DFT results

Task: estimate the PBEsol result for Ir5Co7 (space group P3m1) (remark: not the ground state).
Answer: cell volume per atom 12.2 Å³/atom

Q: What does LDA give for In4AlP4Sb (space group Imm2)?
A: The cell volume per atom is 25.6 Å³/atom.

Task: estimate the HSE06+D3 result for rhombohedral C₄Cl₃CoO₄Pb (space group R3).
Answer: cell volume per atom 21.4 Å³/atom

Task: estimate the B1WC result for trigonal As₂CsKZn₂ (space group P3̄m1).
Answer: cell volume per atom 27.8 Å³/atom